First-principles data

Calculations on Au₂BaGeS₂Se₂ (C2, No. 5) with r2SCAN+rVV10 and r2SCAN yield a highest transverse thin-film piezoelectric coefficient e_31,f of 0.30 C m⁻² and a highest figure of merit for piezoelectric energy harvesting of 0.7 GPa.